Task: estimate the GGA-PBEsol result for the band of the Si-H stretch of SiH bonded to three Si (one mode per cell) at the reacting site after the step SiH2Cl2(g) → SiHCl2* + H* (at the two atoms of one dimer (bare Si and bare Si)) on clean Si(001)-(2×1) surface (computational cell 2.4 nm² in area) (remark: the product may have lower forms).
Answer: average bond length for the stretching mode 1.507 Å

Task: estimate the rev-vdW-DF2 result for the band of the Si-O stretch of O bonded to Hf and Si (mixed with the bend of OH bonded to Hf and Si; motion of the slab's own bonds; the lower in wavenumber of 2 such; one mode per cell) at the reacting site before the step O-H* + (O)2HfCl2* → (O)3HfCl* + HCl (earlier: HfCl4 binds at O-H and loses Cl as HCl, then the grafted group loses Cl as HCl to another O-H) on a-SiO2 (4.1 OH/nm²) (computational cell 1.5 nm² in area) (remark: one small patch, and a learned potential made the glass).
Answer: average bond length for the stretching mode 1.616 Å

Q: What does GGA-PBEsol give for the band of the Si-N stretch of NH2 bonded to Si (mixed with the motion of the slab's own bonds; one mode per cell) at the reacting site before the step N-H* + SiMe3Cl → N-SiMe2Cl* + CH4 on β-Si3N4(0001) with 6.0 NH2/nm² and 6.0 NH/nm² (computational cell 1.5 nm² in area)?
A: The average bond length for the stretching mode is 1.732 Å.

Task: estimate the r2SCAN+rVV10 result for the band of the Zn-O stretch of OH2 bonded to Zn (mixed with the skeletal bend at Zn bonded to four O; 4 modes per cell) on hydroxylated wurtzite ZnO(10-10) surface with 3.0 terminal OH, 3.0 bridging OH and 3.0 adsorbed H2O per nm² (computational cell 1.3 nm² in area).
Answer: average bond length for the stretching mode 2.022 Å, interatomic force constant along the bond axis, from the Cartesian Hessian 4.5 eV/Å² and proportion of the band due to the named motion 53 %